compound; space group; functional; remark; total magnetic moment per atom [μB/atom]
ZnFe2O4; R-3m; r2SCAN+U; -; 0.00
magnesium sulfide (MgS); Cmcm; r2SCAN; -; 0.00
WMo₂Se₆ (tungsten molybdenum selenide); Cm; r2SCAN+D4; -; 0.00
Th₂Co₉Ni₈ intermetallic; R3̄m; r2SCAN; -; 0.93
CsFe₂P₂ (cesium iron phosphide); I4/mmm; r2SCAN+rVV10; -; 0.00
Rb3K5S4; P-43m; r2SCAN; -; 0.00
Ni3Zn2B; Immm; r2SCAN; -; 0.00
Sc₃NiPt₂Sn₃ intermetallic; P6̄2m; r2SCAN; -; 0.00
EuYBi intermetallic; I4/mmm; r2SCAN+rVV10; -; 2.70
RbMnF₄ (rubidium manganese fluoride); P2₁/c; r2SCAN; the magnetic order is undecided; 0.67
Cs₂KCd₃P₃ (cesium potassium cadmium phosphide); P4/nmm; r2SCAN; -; 0.00
BeIn2Cl4; P21; PBE; -; 0.00
CoIr intermetallic; P4/mmm; PBEsol; -; 0.47
CaNi₃O₆ (calcium nickel oxide); C2/m; r2SCAN+rVV10; -; 0.00
CsCuHfS₃ (cesium copper hafnium sulfide); Cmcm; r2SCAN; -; 0.00
GdRu₆As₄ (gadolinium ruthenium arsenide); P6̄m2; r2SCAN; -; 0.64
ScRu₂ intermetallic; Fd3̄m; PBE; -; 0.00
FrNiO (francium nickel oxide); Cmcm; r2SCAN; -; 0.00
ThScPd; Pnma; r2SCAN; -; 0.00
YAuSn intermetallic; P6₃mc; PBE; -; 0.00
ordered Na₀.₈Li₀.₂F; Imm2; r2SCAN; -; 0.00
UPt2AlSi; P4/nmm; r2SCAN; -; 0.00
Mn₂ZnPo₄; Fd3̄m; r2SCAN; -; 1.15
wurtzite CdTe; P63mc; PBE; -; 0.00